DFT results

Ti5Ru3 [P4/mmm], (110) surface, 8.6 Å film; HSE06 hybrid DFT; near-Fermi-level density of states (DOS, window half-width ≈ 0.2 eV) 0.449 states/eV per atom